DFT results

At the r2SCAN meta-GGA level, a dilute Se solute in CoGaGe2 (Cmcm) shows a ΔH_sol(Se) of 0.67 eV, a Se dissolution enthalpy under solute-saturated conditions of 1.85 eV and a V(cell with one Se solute) − V(pristine cell) of 6.3 Å³.